FeNi5(110) surface in Pmmm, No. 47, 6.0 Å film | PBEsol | mean distance to the nearest neighbour 2.426 Å | distance between the film's outermost nuclei 4.027 Å | shortest distance between two atoms 2.414 Å
β-CsBiS2(001) surface, 10.8 Å film | HSE06 | mean distance to the nearest neighbour 2.731 Å | distance between the film's outermost nuclei 9.926 Å | shortest distance between two atoms 2.436 Å
CuGaSTe(010) surface in Cc, No. 9, 8.0 Å film | HSE06 | mean distance to the nearest neighbour 2.329 Å | distance between the film's outermost nuclei 6.553 Å | shortest distance between two atoms 2.165 Å
Nb5Te4(101) surface in I4/m, No. 87, 10.3 Å film | r2SCAN | mean distance to the nearest neighbour 2.753 Å | distance between the film's outermost nuclei 9.772 Å | shortest distance between two atoms 2.539 Å
WTiO4(001) surface in P21, No. 4, 15.2 Å film | r2SCAN | mean distance to the nearest neighbour 1.932 Å | distance between the film's outermost nuclei 17.27 Å | shortest distance between two atoms 1.696 Å
Y3Rh2PdIn3(10-10) surface in P-62m, No. 189, 19.4 Å film | r2SCAN | mean distance to the nearest neighbour 2.820 Å | distance between the film's outermost nuclei 17.95 Å | shortest distance between two atoms 2.731 Å
PdGa3, thin (100)-oriented layer, about 8 Å thick, with Si for the outermost Ga | PBEsol | mean distance to the nearest neighbour 2.444 Å | height between the outermost atoms 6.439 Å | distance from a replaced site to the nearest atom of the rest of the film 2.319 Å
HfFe2Ge(110) surface in Fm-3m, No. 225, 12.5 Å film | PBEsol | mean distance to the nearest neighbour 2.512 Å | distance between the film's outermost nuclei 10.70 Å | shortest distance between two atoms 2.443 Å
SrAuP(100) surface in I-4m2, No. 119, 8.6 Å film | r2SCAN | mean distance to the nearest neighbour 2.606 Å | distance between the film's outermost nuclei 6.751 Å | shortest distance between two atoms 2.198 Å
Zr4TaN4(001) surface in I4/m, No. 87, 9.2 Å film | r2SCAN | mean distance to the nearest neighbour 2.198 Å | distance between the film's outermost nuclei 7.078 Å | shortest distance between two atoms 2.174 Å
NbO2 in P-1, (100) surface, 8.3 Å film | r2SCAN | mean distance to the nearest neighbour 1.923 Å | distance between the film's outermost nuclei 7.223 Å | shortest distance between two atoms 1.855 Å
Mn2As2O7 in C2/m, (110) surface, 10.4 Å film | HSE06 (remark: not the ground state) | mean distance to the nearest neighbour 1.757 Å | distance between the film's outermost nuclei 9.605 Å | shortest distance between two atoms 1.661 Å
MnP-type iridium monosilicide(010) surface in Pnma, No. 62, 8.1 Å film | r2SCAN | mean distance to the nearest neighbour 2.345 Å | distance between the film's outermost nuclei 6.384 Å | shortest distance between two atoms 2.306 Å
Fe3Al2Ge in P63/mmc, (10-10) surface, 4.2 Å film | r2SCAN | mean distance to the nearest neighbour 2.462 Å | distance between the film's outermost nuclei 2.774 Å | shortest distance between two atoms 2.326 Å
SrRu2O6(10-11) surface in P-31m, No. 162, 6.8 Å film | r2SCAN | mean distance to the nearest neighbour 1.899 Å | distance between the film's outermost nuclei 5.700 Å | shortest distance between two atoms 1.740 Å
RuRh2Pd(11-20) surface in R-3m, No. 166, 4.0 Å film | r2SCAN | mean distance to the nearest neighbour 2.539 Å | distance between the film's outermost nuclei 2.694 Å | shortest distance between two atoms 2.378 Å
IrRh2Pt in R-3m, (11-20) surface, 4.1 Å film | r2SCAN | mean distance to the nearest neighbour 2.559 Å | distance between the film's outermost nuclei 2.656 Å | shortest distance between two atoms 2.427 Å
Ru3Pt2Ni(010) surface in Cm, No. 8, 6.8 Å film | PBEsol | mean distance to the nearest neighbour 2.534 Å | distance between the film's outermost nuclei 5.412 Å | shortest distance between two atoms 2.429 Å
Ti2FePt(110) surface in P4/mmm, No. 123, 4.0 Å film | r2SCAN | mean distance to the nearest neighbour 2.478 Å | distance between the film's outermost nuclei 2.100 Å | shortest distance between two atoms 2.391 Å
LaO2(010) surface in C2/m, No. 12, 10.2 Å film | HSE06 | mean distance to the nearest neighbour 2.028 Å | distance between the film's outermost nuclei 8.107 Å | shortest distance between two atoms 1.457 Å
MgAg2Cu(110) surface in Fm-3m, No. 225, 8.9 Å film | r2SCAN | mean distance to the nearest neighbour 2.683 Å | distance between the film's outermost nuclei 7.162 Å | shortest distance between two atoms 2.624 Å
MgCu2O3(010) surface in Pmmn, No. 59, 9.3 Å film | PBEsol | mean distance to the nearest neighbour 1.966 Å | distance between the film's outermost nuclei 7.463 Å | shortest distance between two atoms 1.923 Å
YSc2CuAl3Ge2(110) surface in Amm2, No. 38, 7.6 Å film | r2SCAN | mean distance to the nearest neighbour 2.634 Å | distance between the film's outermost nuclei 6.985 Å | shortest distance between two atoms 2.408 Å
PtSSe in C2/m, No. 12, atomically thin sheet, 3 layers | HSE06+D3 | mean distance to the nearest neighbour 2.408 Å | height between the outermost atoms 13.47 Å | mean spacing of the layers 5.361 Å